First-principles data

C7H4Br2Se (P2_1/m) by r2SCAN+D3(BJ) => Se-site bond distance averaged over the first neighbor shell 1.827 Å